DFT results

[DFT-PBEsol] Ti-Ta-W compound Ti4TaW13 (P3m1), small pair separation (remark: doubtful: the reference from which the result counts may be unsound): interaction energy of the pair (negative for attraction) = 0.159 eV
[DFT-PBEsol] Mg7BiTe8 (magnesium bismuth telluride) (P-4m2), dopants on mutually distant sites (remark: doubtful: the cell, or its vacuum, may be too small for this result): interaction energy of the pair (negative for attraction) = -0.294 eV